First-principles data

PET-MAD-S 1.6 (machine-learned potential) predicts that the radium yttrium molybdenum oxide Ra2YMoO6 (Fm-3m, No. 225) ((001) in-plane biaxial strain of +1.5%, no out-of-plane cell relaxation) has a lowest Γ-point phonon frequency excluding acoustic modes (imaginary reported as negative) of 91.66 cm-1.
DFT-r2SCAN gives YAgSe2 (P-421m) a lowest Γ-point phonon frequency excluding acoustic modes (imaginary reported as negative) of 36.75 cm-1, an isotropic average of the lattice thermal conductivity tensor at 300 K of 1.587 W/m·K, a κ_lat ⊥ c at 300 K of 1.606 W/m·K, a lattice thermal conductivity parallel to c (300 K) of 1.550 W/m·K and an orientation-averaged phonon thermal conductivity at 300 K for isotopically pure material of 1.594 W/m·K.
PET-MAD-S 1.6 (machine-learned potential) predicts that TiV3C2N2 (I4/mmm, No. 139) has a lowest Γ-point phonon frequency excluding acoustic modes (imaginary reported as negative) of -131.0 cm-1.
DFT-r2SCAN gives the Mg-Nb-Zr compound Mg2Nb2Zr (I4/mmm, No. 139) (in the unit cell of Mg2Hf2Zr) a lowest Γ-point phonon frequency excluding acoustic modes (imaginary reported as negative) of 40.47 cm-1.
DFT (LDA) gives W2OF8 (C2/m, No. 12) a lowest Γ-point phonon frequency excluding acoustic modes (imaginary reported as negative) of 51.88 cm-1.
r²SCAN+rVV10 predicts that the niobium tungsten telluride NbWTe4 (Cm, No. 8) has a lowest Γ-point phonon frequency excluding acoustic modes (imaginary reported as negative) of 81.86 cm-1.
DFT-PBEsol gives Cu7Co (Fm-3m) (remark: not the ground state) a lowest Γ-point phonon frequency excluding acoustic modes (imaginary reported as negative) of 126.0 cm-1.
DFT-r2SCAN predicts that HfTiSi4C6 (Cm) has a lowest Γ-point phonon frequency excluding acoustic modes (imaginary reported as negative) of 142.3 cm-1.